Relaxed structures from a DFT study of As on Ga's site next to Zn on Ga's site in GaAs (F-43m)

They can include metastable forms and reference structures, such as a clean host or a free molecule. Learned potentials proposed many of the starting structures, and made any amorphous part.

A periodic cell (As129Ga126Zn, charge +1), relaxed in DD-r2SCAN (8.6% exact exchange):
256
Lattice="-11.3151 11.3151 11.3151 11.3151 -11.3151 11.3151 11.3151 11.3151 -11.3151" pbc="T T T"
As 12.734 7.079 -7.079
As 9.895 9.896 -7.049
Ga 11.308 5.657 -5.658
Ga 16.972 5.655 -5.657
Ga 8.489 14.138 -5.656
Ga 8.47 8.471 -5.64
Ga 11.313 11.313 -5.636
As 4.248 12.729 -4.25
As 7.067 4.24 -4.24
As 12.731 4.247 -4.249
As 4.242 7.072 -4.241
As 9.898 7.068 -4.237
As 7.068 9.901 -4.239
As 9.898 12.729 -4.236
Ga 11.316 2.832 -2.831
Ga 16.962 2.833 -2.816
Ga 8.481 5.652 -2.823
Ga 14.135 5.665 -2.828
Ga 5.653 8.485 -2.824
Ga 11.308 8.487 -2.82
Ga 2.831 11.313 -2.833
Ga 8.483 11.312 -2.821
Ga 5.663 14.137 -2.832
Ga 2.844 16.953 -2.842
As 12.729 1.417 -1.417
As 4.229 4.232 -1.419
As 9.901 4.243 -1.414
As 15.545 4.253 -1.417
As 7.064 7.066 -1.413
As 12.724 7.076 -1.413
As 4.242 9.902 -1.413
As 9.896 9.9 -1.409
As 1.416 12.727 -1.417
As 7.071 12.729 -1.412
As 4.248 15.55 -1.416
As 1.421 18.358 -1.42
Ga 19.741 2.846 -0.076
Ga 2.853 19.772 -0.056
Ga 11.318 0.002 -0.001
Ga 16.956 0.031 -0.012
Ga 8.492 2.829 0.001
Ga 14.137 2.834 -0.001
Ga 5.651 5.653 0.007
Ga 11.312 5.661 0.003
Ga 16.97 5.653 -0.006
Ga 2.826 8.491 0.002
Ga 8.479 8.484 0.005
Ga 5.657 11.314 0.004
Ga 2.832 14.135 -0.001
Ga 0.002 16.95 0.002
Ga 2.844 2.846 0.05
As 1.436 -1.429 1.437
As 7.08 -1.415 1.415
As 12.728 -1.416 1.414
As 4.267 1.419 1.417
As 9.904 1.417 1.416
As 15.541 1.415 1.421
As 21.198 1.425 1.414
As 7.077 4.244 1.412
As 12.725 4.246 1.415
As 1.414 4.266 1.415
As 4.244 7.077 1.414
As 9.899 7.074 1.416
As 1.413 9.904 1.414
As 7.071 9.902 1.417
As -1.418 12.727 1.416
As 4.244 12.728 1.417
As 1.416 15.548 1.416
As -1.421 18.358 1.421
Ga 5.665 -2.826 2.826
Ga 11.315 -2.83 2.829
Ga 19.774 -0.06 2.842
Ga 8.493 0.004 2.83
Ga 14.133 0.001 2.832
Ga 0.05 2.846 2.844
Ga 5.675 2.844 2.842
Ga 11.314 2.836 2.835
Ga 16.962 2.827 2.821
Ga 2.84 5.674 2.841
Ga 8.487 5.661 2.83
Ga 14.142 5.657 2.826
Ga 0.001 8.491 2.827
Ga 5.659 8.49 2.834
Ga 11.309 8.493 2.831
Ga -2.833 11.313 2.832
Ga 2.831 11.313 2.832
Ga 8.484 11.319 2.834
Ga -0.002 14.135 2.833
Ga 5.659 14.139 2.833
Ga -2.843 16.953 2.845
Ga 2.826 16.962 2.827
Ga 2.857 0.056 2.858
Ga -0.057 19.772 2.854
As 7.068 -4.243 4.241
As 12.729 -4.247 4.247
As 18.38 -4.247 4.246
As 4.237 -1.419 4.237
As 9.901 -1.414 4.243
As 15.553 -1.415 4.243
As 7.077 1.417 4.247
As 12.723 1.415 4.247
As 18.396 1.418 4.228
As -1.42 4.232 4.23
As 4.247 4.248 4.247
As 15.558 4.242 4.241
As -4.242 7.072 4.243
As 1.413 7.077 4.244
As 7.074 7.07 4.24
As 12.726 7.072 4.239
As -1.414 9.902 4.243
As 4.245 9.904 4.246
As 9.897 9.903 4.247
As -4.251 12.729 4.249
As 1.416 12.728 4.244
As 7.069 12.729 4.249
As -1.416 15.55 4.248
As 4.242 15.558 4.243
As 1.416 1.419 4.267
As 9.9 4.253 4.251
Ga 14.148 8.479 5.645
Ga 16.965 -5.662 5.662
Ga 2.825 -2.826 5.666
Ga 8.484 -2.826 5.652
Ga 14.14 -2.83 5.659
Ga 5.657 0.009 5.657
Ga 11.312 0.001 5.66
Ga 16.975 -0.007 5.651
Ga 2.842 2.844 5.675
Ga 8.49 2.836 5.664
Ga 14.144 2.826 5.654
Ga 0.006 5.653 5.652
Ga 5.661 5.668 5.662
Ga 11.315 5.671 5.668
Ga -2.825 8.485 5.654
Ga 2.834 8.49 5.659
Ga 8.461 8.503 5.662
Ga 0.003 11.314 5.658
Ga 5.675 11.295 5.676
Ga -2.833 14.137 5.664
Ga 2.832 14.139 5.66
As 12.718 9.899 7.047
As 12.738 -7.075 7.082
As 4.24 -4.243 7.069
As 9.898 -4.241 7.068
As 1.414 -1.415 7.08
As 7.066 -1.415 7.067
As 12.728 -1.414 7.071
As 4.246 1.417 7.078
As 9.899 1.415 7.073
As -4.241 4.24 7.068
As 1.411 4.244 7.078
As 12.728 4.24 7.069
As 7.074 4.251 7.075
As -1.414 7.066 7.065
As 4.239 7.07 7.075
As 9.893 7.094 7.083
As -4.239 9.901 7.069
As 1.416 9.902 7.072
As 7.091 9.902 7.092
As -1.412 12.729 7.072
As 4.249 12.729 7.07
As 9.885 12.724 7.05
As 7.066 15.551 7.067
Ga 8.468 -5.649 8.469
Ga 14.139 -5.649 8.488
Ga 5.652 -2.826 8.484
Ga 11.309 -2.825 8.482
Ga 2.829 0.004 8.494
Ga 8.482 0.002 8.483
Ga 0 2.829 8.493
Ga 5.663 2.836 8.49
Ga 11.317 2.825 8.486
Ga -2.824 5.652 8.482
Ga 2.829 5.661 8.488
Ga 8.491 5.664 8.491
Ga -5.641 8.471 8.471
Ga 0.005 8.484 8.48
Ga 5.661 8.503 8.462
Ga 11.357 8.475 8.488
Ga -2.822 11.312 8.484
Ga 2.833 11.319 8.484
Zn 8.457 11.378 8.458
Ga -5.656 14.138 8.489
As 9.892 -7.057 9.892
As 7.067 -4.241 9.899
As 12.727 -4.237 9.899
As 4.242 -1.414 9.902
As 9.896 -1.412 9.897
As 1.416 1.417 9.905
As 7.072 1.415 9.9
As -1.415 4.243 9.902
As 9.899 4.239 9.899
As 4.25 4.253 9.901
As -4.238 7.068 9.899
As 1.415 7.074 9.9
As 7.082 7.094 9.894
As -7.05 9.896 9.895
As -1.41 9.9 9.896
As 4.246 9.903 9.898
As 9.876 9.907 9.877
As -4.237 12.729 9.898
As 7.049 12.724 9.886
Ga 11.305 -5.643 11.306
Ga 2.828 -2.83 11.316
Ga 8.481 -2.825 11.31
Ga -0.002 0.002 11.319
Ga 5.659 0.001 11.313
Ga 11.312 -0.001 11.313
Ga -2.831 2.832 11.317
Ga 2.834 2.836 11.314
Ga 8.486 2.825 11.318
Ga -5.658 5.657 11.309
Ga 0.002 5.661 11.312
Ga 5.667 5.671 11.316
Ga -2.821 8.487 11.309
Ga 2.83 8.493 11.31
Ga -5.637 11.313 11.314
As 11.312 11.291 11.312
Ga 8.487 8.475 11.358
As 7.081 -7.075 12.739
As 4.246 -4.247 12.73
As 9.898 -4.237 12.728
As 1.414 -1.416 12.729
As 7.07 -1.413 12.729
As -1.418 1.417 12.73
As 4.246 1.415 12.724
As -4.249 4.247 12.731
As 1.415 4.246 12.725
As 7.068 4.24 12.729
As -7.08 7.079 12.735
As -1.413 7.076 12.725
As 4.239 7.072 12.727
As 7.046 9.899 12.719
Ga 8.487 -5.649 14.14
Ga 5.659 -2.83 14.14
Ga 2.832 0.001 14.133
Ga -0.002 2.834 14.138
Ga 5.653 2.826 14.144
Ga -2.829 5.665 14.136
Ga 2.826 5.657 14.143
Ga 5.644 8.479 14.149
As 1.42 1.415 15.542
As -1.417 4.253 15.546
As 4.242 -1.415 15.553
As 4.241 4.242 15.559
Ga 5.661 -5.662 16.966
Ga -0.013 0.031 16.957
Ga 5.65 -0.007 16.975
Ga -2.817 2.833 16.963
Ga 2.82 2.827 16.963
Ga -0.007 5.653 16.971
As 4.245 -4.247 18.38
As 4.228 1.418 18.396
Ga -0.077 2.846 19.742
Ga 2.841 -0.06 19.775
As 1.413 1.425 21.199

A periodic cell (As129Ga126Zn, net moment 1 μB), relaxed in DD-r2SCAN (8.6% exact exchange):
256
Lattice="-11.3151 11.3151 11.3151 11.3151 -11.3151 11.3151 11.3151 11.3151 -11.3151" pbc="T T T"
As 12.735 7.061 -7.061
As 9.896 9.898 -7.063
Ga 5.655 5.656 -5.657
Ga 8.484 14.142 -5.655
Ga 11.313 5.647 -5.648
Ga 8.479 8.478 -5.65
Ga 11.313 11.312 -5.648
As 7.071 4.242 -4.243
As 12.732 4.238 -4.24
As 4.245 7.076 -4.244
As 9.9 7.069 -4.24
As 15.558 7.069 -4.242
As 7.07 9.901 -4.241
As 4.239 12.729 -4.241
As 9.898 12.729 -4.241
Ga 11.317 2.826 -2.825
Ga 16.97 2.826 -2.809
Ga 8.484 5.655 -2.825
Ga 14.137 5.662 -2.826
Ga 5.657 8.487 -2.826
Ga 11.31 8.488 -2.824
Ga 2.826 11.313 -2.827
Ga 8.484 11.313 -2.825
Ga 5.66 14.138 -2.829
Ga 2.839 16.958 -2.835
As 12.732 1.413 -1.414
As 4.243 4.245 -1.419
As 9.901 4.243 -1.414
As 15.547 4.252 -1.415
As 7.071 7.072 -1.413
As 12.724 7.076 -1.413
As 4.242 9.9 -1.413
As 9.899 9.902 -1.411
As 1.413 12.728 -1.414
As 7.072 12.727 -1.412
As 4.248 15.551 -1.414
As 1.423 18.364 -1.417
Ga 11.318 0.003 0
Ga 16.967 0.031 -0.011
Ga 2.839 2.841 0.013
Ga 8.488 2.828 0
Ga 14.141 2.833 0.001
Ga 19.734 2.852 -0.043
Ga 5.658 5.659 0.002
Ga 11.311 5.66 0.003
Ga 16.96 5.664 -0.001
Ga 2.826 8.486 0
Ga 8.484 8.488 0.004
Ga 5.658 11.312 0.004
Ga 2.832 14.137 0.001
Ga 0.002 16.958 0.003
Ga 2.859 19.763 -0.029
As 0.003 22.617 0.004
As 7.075 -1.415 1.415
As 12.73 -1.413 1.411
As 4.248 1.413 1.411
As 9.901 1.416 1.415
As 15.546 1.415 1.422
As 1.409 4.248 1.41
As 7.072 4.241 1.412
As 12.725 4.245 1.416
As 4.242 7.072 1.413
As 9.899 7.073 1.417
As 1.412 9.901 1.413
As 7.071 9.901 1.418
As 12.726 9.902 1.416
As -1.414 12.728 1.413
As 4.244 12.727 1.417
As 1.417 15.551 1.418
As 7.075 15.553 1.417
As -1.418 18.364 1.423
As 21.134 1.467 1.457
As 1.471 21.14 1.471
Ga 5.664 -2.83 2.83
Ga 11.316 -2.825 2.824
Ga 2.849 0.019 2.85
Ga 8.489 0.002 2.83
Ga 14.136 0.002 2.832
Ga 19.765 -0.031 2.849
Ga 0.012 2.842 2.84
Ga 5.661 2.833 2.832
Ga 11.313 2.833 2.833
Ga 16.962 2.831 2.826
Ga 2.83 5.66 2.83
Ga 8.484 5.657 2.828
Ga 14.139 5.66 2.829
Ga 0 8.486 2.827
Ga 5.656 8.486 2.833
Ga 11.307 8.494 2.835
Ga -2.828 11.313 2.827
Ga 2.828 11.311 2.829
Ga 8.484 11.316 2.837
Ga 0 14.137 2.832
Ga 5.663 14.135 2.836
Ga -2.836 16.958 2.84
Ga 2.831 16.962 2.832
Ga -0.029 19.764 2.859
As 7.072 -4.246 4.244
As 12.731 -4.238 4.237
As 18.383 -4.245 4.243
As 4.248 -1.419 4.248
As 9.9 -1.414 4.242
As 15.555 -1.414 4.242
As 1.411 1.413 4.249
As 7.073 1.416 4.244
As 12.723 1.415 4.247
As 18.376 1.419 4.249
As -1.42 4.245 4.244
As 4.242 4.243 4.243
As 9.9 4.248 4.247
As 15.554 4.245 4.245
As -4.244 7.076 4.246
As 1.413 7.072 4.242
As 7.073 7.068 4.239
As 12.725 7.073 4.242
As -1.414 9.9 4.242
As 4.241 9.902 4.242
As -4.241 12.729 4.239
As 1.416 12.727 4.245
As -1.414 15.551 4.249
As 4.245 15.554 4.246
As 9.897 9.902 4.251
As 7.071 12.727 4.253
Ga 2.829 -2.83 5.665
Ga 8.486 -2.829 5.656
Ga 14.142 -2.827 5.656
Ga 5.662 0.003 5.662
Ga 11.311 0.001 5.659
Ga 16.964 -0.002 5.662
Ga 2.831 2.833 5.661
Ga 8.486 2.834 5.66
Ga 14.14 2.828 5.657
Ga -5.658 5.656 5.656
Ga 0.001 5.659 5.659
Ga 5.657 5.663 5.658
Ga 11.31 5.667 5.665
Ga -2.827 8.487 5.658
Ga 2.832 8.486 5.656
Ga 8.459 8.501 5.666
Ga 14.142 8.485 5.653
Ga 0.003 11.312 5.658
Ga 5.672 11.289 5.672
Ga -2.829 14.138 5.661
Ga 2.835 14.135 5.664
Ga 5.661 16.966 5.662
As 12.74 -7.056 7.063
As 9.899 -4.244 7.069
As 1.414 -1.415 7.076
As 7.072 -1.416 7.073
As 12.727 -1.415 7.072
As 4.244 1.416 7.073
As 9.898 1.415 7.073
As -4.244 4.242 7.072
As 1.411 4.241 7.073
As 7.073 4.249 7.074
As 12.726 4.242 7.07
As -1.414 7.072 7.072
As 4.239 7.068 7.074
As 9.897 7.088 7.077
As -4.242 9.901 7.07
As 1.418 9.901 7.072
As 7.086 9.907 7.087
As 12.719 9.901 7.057
As -1.413 12.727 7.073
As 4.252 12.727 7.072
As 9.89 12.726 7.061
As 7.07 15.548 7.071
Ga 8.476 -5.659 8.477
Ga 14.144 -5.649 8.483
Ga 5.655 -2.829 8.487
Ga 11.311 -2.829 8.483
Ga 2.829 0.002 8.489
Ga 8.486 0 8.486
Ga -0.001 2.828 8.488
Ga 5.659 2.834 8.486
Ga 11.315 2.828 8.487
Ga -2.826 5.655 8.485
Ga 2.828 5.657 8.484
Ga 8.488 5.667 8.489
Ga -5.65 8.478 8.479
Ga 0.004 8.488 8.485
Ga 5.666 8.501 8.46
Ga 11.339 8.479 8.497
Ga -2.826 11.313 8.485
Ga 2.837 11.316 8.485
Zn 8.467 11.361 8.468
Ga -5.656 14.142 8.485
As 9.894 -7.071 9.895
As 7.069 -4.244 9.9
As 12.727 -4.242 9.899
As 4.242 -1.414 9.901
As 9.899 -1.415 9.899
As 1.415 1.416 9.902
As 7.072 1.415 9.899
As -1.414 4.242 9.901
As 4.246 4.248 9.9
As 9.899 4.242 9.899
As -4.241 7.069 9.9
As 1.416 7.073 9.899
As 7.076 7.088 9.897
As -7.063 9.898 9.897
As -1.412 9.902 9.899
As 4.251 9.902 9.898
As 9.863 9.884 9.863
As -4.241 12.729 9.899
As 7.06 12.726 9.891
Ga 11.305 -5.655 11.306
Ga 2.823 -2.825 11.316
Ga 8.483 -2.829 11.312
Ga -0.001 0.003 11.318
Ga 5.659 0.001 11.312
Ga 11.313 -0.002 11.314
Ga -2.826 2.826 11.317
Ga 2.832 2.833 11.313
Ga 8.486 2.828 11.315
Ga -5.648 5.647 11.314
Ga 0.002 5.66 11.312
Ga 5.664 5.667 11.311
Ga -2.825 8.488 11.311
Ga 2.834 8.494 11.308
Ga 8.496 8.48 11.34
Ga -5.649 11.312 11.313
As 7.062 -7.056 12.741
As 4.237 -4.238 12.731
As 9.899 -4.242 12.728
As 7.071 -1.415 12.728
As -1.415 1.413 12.733
As 4.246 1.415 12.724
As 1.415 4.245 12.726
As 7.07 4.242 12.727
As -7.061 7.061 12.736
As -1.414 7.076 12.724
As 4.242 7.073 12.725
As 7.056 9.901 12.72
Ga 8.483 -5.649 14.145
Ga 5.655 -2.827 14.143
Ga 2.831 0.002 14.137
Ga 0 2.833 14.141
Ga 5.657 2.828 14.141
Ga -2.826 5.662 14.138
Ga 2.829 5.66 14.139
Ga 5.652 8.485 14.142
As 1.421 1.415 15.546
As -1.416 4.252 15.548
As 4.242 -1.414 15.556
As 4.244 4.245 15.555
Ga -0.012 0.031 16.968
Ga 5.661 -0.002 16.965
Ga -2.81 2.826 16.971
Ga 2.825 2.831 16.963
Ga -0.002 5.663 16.961
As 4.242 -4.245 18.384
As 4.248 1.418 18.377
Ga -0.044 2.851 19.735
Ga 2.848 -0.031 19.766
As 1.456 1.466 21.136

A periodic cell (As129Ga126Zn, charge -1), relaxed in DD-r2SCAN (8.6% exact exchange):
256
Lattice="-11.3151 11.3151 11.3151 11.3151 -11.3151 11.3151 11.3151 11.3151 -11.3151" pbc="T T T"
As 9.897 9.899 -7.075
As 12.734 7.044 -7.043
Ga 5.659 5.66 -5.66
Ga 8.486 8.485 -5.658
Ga 11.312 11.312 -5.66
Ga 8.481 14.145 -5.657
Ga 11.318 5.637 -5.637
Ga 16.98 5.648 -5.649
As 7.075 4.245 -4.245
As 4.248 7.08 -4.246
As 9.9 7.07 -4.242
As 15.56 7.067 -4.239
As 7.071 9.902 -4.243
As 4.229 12.73 -4.231
As 9.898 12.729 -4.245
Ga 11.317 2.82 -2.82
Ga 16.977 2.821 -2.803
Ga 2.833 5.665 -2.835
Ga 8.487 5.658 -2.827
Ga 14.139 5.659 -2.823
Ga 5.66 8.489 -2.828
Ga 11.311 8.488 -2.828
Ga 2.82 11.314 -2.821
Ga 8.486 11.315 -2.829
Ga 5.658 14.139 -2.826
Ga 2.834 16.963 -2.829
As 12.734 1.41 -1.411
As 9.899 4.242 -1.413
As 4.254 4.257 -1.419
As 15.549 4.252 -1.413
As 7.077 7.078 -1.413
As 12.723 7.076 -1.414
As 4.241 9.899 -1.413
As 9.901 9.905 -1.413
As 1.41 12.73 -1.41
As 7.073 12.726 -1.412
As 4.248 15.552 -1.412
As 1.425 18.369 -1.414
As 0.015 0.001 0.016
Ga 11.317 0.003 0
Ga 16.977 0.031 -0.011
Ga 2.833 2.836 -0.022
Ga 8.483 2.827 -0.001
Ga 14.144 2.833 0.003
Ga 19.727 2.857 -0.014
Ga 5.664 5.665 -0.002
Ga 11.311 5.66 0.003
Ga 16.95 5.675 0.004
Ga 2.826 8.482 -0.001
Ga 8.488 8.491 0.004
Ga -0.001 11.312 -0.001
Ga 5.658 11.312 0.004
Ga 2.832 14.14 0.003
Ga 0.003 16.966 0.004
Ga 2.863 19.755 -0.004
As 7.07 -1.415 1.415
As 12.733 -1.41 1.408
As 4.231 1.408 1.405
As 9.899 1.414 1.414
As 15.55 1.416 1.423
As 1.404 4.231 1.405
As 7.068 4.239 1.412
As 12.725 4.245 1.416
As 4.24 7.068 1.414
As 9.898 7.073 1.418
As 1.411 9.898 1.412
As 7.071 9.9 1.419
As 12.722 9.905 1.419
As -1.411 12.73 1.41
As 4.244 12.727 1.417
As 7.083 15.544 1.418
As 1.418 15.553 1.419
As -1.415 18.369 1.426
As 21.084 1.496 1.487
As 1.495 21.09 1.496
Ga 5.663 -2.834 2.833
Ga 11.316 -2.819 2.818
Ga 2.84 -0.015 2.841
Ga 8.484 0.001 2.829
Ga 14.14 0.004 2.832
Ga -0.023 2.836 2.834
Ga 5.648 2.823 2.822
Ga 11.311 2.831 2.831
Ga 16.964 2.835 2.831
Ga 2.82 5.648 2.821
Ga -2.836 5.665 2.834
Ga 8.48 5.654 2.827
Ga 14.136 5.663 2.832
Ga -0.001 8.482 2.827
Ga 5.653 8.482 2.832
Ga 11.305 8.494 2.838
Ga -2.822 11.314 2.821
Ga 2.826 11.309 2.827
Ga 8.485 11.314 2.841
Ga 0.002 14.14 2.832
Ga 5.666 14.132 2.839
Ga -2.83 16.962 2.835
Ga 2.835 16.964 2.836
Ga 19.756 -0.004 2.855
Ga -0.005 19.755 2.864
As 7.075 -4.248 4.246
As 12.732 -4.229 4.228
As 18.386 -4.242 4.24
As 9.899 -1.414 4.242
As 15.557 -1.412 4.242
As 1.405 1.408 4.231
As 7.068 1.416 4.242
As 12.724 1.415 4.246
As 4.238 4.239 4.239
As 9.899 4.245 4.244
As 15.55 4.247 4.248
As -4.247 7.08 4.249
As 1.413 7.068 4.24
As 7.072 7.067 4.239
As 12.723 7.075 4.245
As -1.413 9.899 4.242
As 4.238 9.901 4.239
As -4.232 12.73 4.23
As 1.417 12.727 4.245
As -1.413 15.552 4.249
As 4.248 15.55 4.249
As 4.256 -1.418 4.257
As 18.359 1.418 4.267
As -1.42 4.256 4.255
As 9.897 9.902 4.256
As 7.073 12.725 4.256
Ga 2.822 2.823 5.649
Ga 2.833 -2.834 5.663
Ga 8.488 -2.831 5.659
Ga 14.144 -2.825 5.653
Ga 5.666 -0.002 5.667
Ga 11.311 0 5.659
Ga 16.954 0.003 5.673
Ga 8.482 2.833 5.657
Ga 14.137 2.83 5.66
Ga -5.661 5.66 5.659
Ga -0.003 5.665 5.664
Ga 5.653 5.659 5.654
Ga 11.306 5.665 5.663
Ga -2.829 8.489 5.661
Ga 2.831 8.482 5.654
Ga 8.458 8.499 5.672
Ga 14.136 8.491 5.66
Ga 0.003 11.312 5.659
Ga 5.67 11.285 5.671
Ga -2.827 14.139 5.659
Ga 2.838 14.132 5.667
As 12.74 -7.037 7.045
As 9.899 -4.246 7.07
As 1.414 -1.415 7.071
As 7.077 -1.416 7.078
As 12.727 -1.415 7.072
As 4.241 1.416 7.069
As 9.897 1.416 7.072
As -4.246 4.245 7.075
As 1.411 4.239 7.069
As 7.072 4.249 7.073
As 12.725 4.244 7.072
As -1.414 7.078 7.078
As 4.239 7.067 7.073
As 9.901 7.083 7.074
As 15.554 7.073 7.072
As -4.244 9.902 7.072
As 1.418 9.9 7.072
As 7.084 9.911 7.085
As 12.72 9.904 7.066
As -1.413 12.726 7.074
As 4.255 12.725 7.074
As 9.895 12.729 7.07
As 1.418 15.544 7.084
As 7.073 15.545 7.074
Ga 8.484 -5.668 8.485
Ga 5.658 -2.831 8.489
Ga 11.313 -2.833 8.484
Ga 2.828 0.001 8.485
Ga 8.489 -0.001 8.49
Ga -0.002 2.827 8.484
Ga 5.656 2.833 8.483
Ga 11.312 2.83 8.487
Ga -2.828 5.659 8.487
Ga 2.827 5.654 8.481
Ga 8.487 5.672 8.487
Ga -5.659 8.485 8.487
Ga 0.003 8.491 8.489
Ga 5.671 8.499 8.459
Ga 11.324 8.487 8.507
Ga -2.83 11.314 8.486
Ga 2.84 11.314 8.486
Zn 8.478 11.345 8.479
Ga -5.657 14.145 8.482
As 9.896 -7.084 9.897
As 7.07 -4.246 9.9
As 12.727 -4.246 9.9
As 4.241 -1.414 9.9
As 9.901 -1.417 9.902
As 1.413 1.415 9.9
As 7.071 1.416 9.898
As -1.414 4.242 9.9
As 4.243 4.245 9.9
As 9.898 4.246 9.899
As -4.243 7.07 9.901
As 1.417 7.073 9.899
As 7.073 7.083 9.902
As -7.076 9.899 9.898
As -1.414 9.905 9.902
As 4.255 9.902 9.898
As 9.858 9.873 9.859
As -4.246 12.729 9.899
As 7.07 12.729 9.896
Ga 11.304 -5.666 11.305
Ga 2.817 -2.819 11.317
Ga 8.483 -2.833 11.314
Ga 0 0.003 11.318
Ga 5.659 0 11.312
Ga -2.82 2.821 11.318
Ga 2.83 2.831 11.312
Ga 8.487 2.83 11.313
Ga -5.638 5.637 11.319
Ga 0.002 5.66 11.312
Ga 5.662 5.665 11.307
Ga -2.829 8.488 11.312
Ga 2.837 8.494 11.305
Ga 8.506 8.487 11.325
Ga -5.661 11.312 11.313
As 7.045 -7.038 12.741
As 4.227 -4.229 12.732
As 9.899 -4.246 12.728
As 7.071 -1.415 12.728
As -1.412 1.41 12.735
As 4.246 1.414 12.724
As 1.415 4.245 12.726
As 7.071 4.244 12.726
As -7.044 7.044 12.735
As -1.414 7.076 12.724
As 4.244 7.075 12.724
As 7.065 9.904 12.721
Ga 5.652 -2.825 14.145
Ga 2.831 0.004 14.141
Ga 0.002 2.833 14.145
Ga 5.66 2.83 14.138
Ga -2.824 5.659 14.139
Ga 2.831 5.663 14.137
Ga 5.659 8.491 14.137
As -1.414 4.252 15.55
As 4.242 -1.412 15.558
As 1.422 1.416 15.551
As 4.247 4.247 15.551
Ga -0.011 0.031 16.977
Ga 5.672 0.003 16.955
Ga -2.803 2.821 16.978
Ga 2.83 2.835 16.965
Ga 0.003 5.675 16.951
As 4.267 1.418 18.36
Ga -0.015 2.857 19.728
Ga 2.854 -0.003 19.757
As 1.486 1.497 21.084
